Computed values

Calculations on Cd3Hg2Te5 in R3m (-1% biaxial strain in the (11-20) plane) with HSE06 yield a computed bandgap energy of 0.68 eV.
With LDA, we obtain for AlRhIrTi in I-4m2 (on the lattice of TiIrRhGa) a computed bandgap energy of 0.00 eV.